GGA-PBEsol predicts that Ta3Ru4Cu [Pmmm] (+2% uniaxial strain along [001]) has a volume per atom of 14.9 A^3/atom.
r²SCAN gives Cr<sub>2</sub>NiSn<sub>3</sub> [Cmmm] a volume per atom of 19.5 A^3/atom.
N12-SX predicts that TaMo<sub>2</sub>Si<sub>3</sub>C<sub>6</sub> [P3m1] has a theoretical band gap of 0.00 eV.
GGA-PBEsol gives Ti<sub>5</sub>Al<sub>2</sub>C<sub>3</sub> MAX phase (uniaxial [11-20] strain of +2%, laterally clamped) a near-Fermi-level density of states (DOS, window half-width ≈ 0.2 eV) of 0.338 states/eV per atom, an E(ε) − E(0) of 5.357 meV/atom and a uniaxial stress σ (positive in tension) of 6.556 GPa.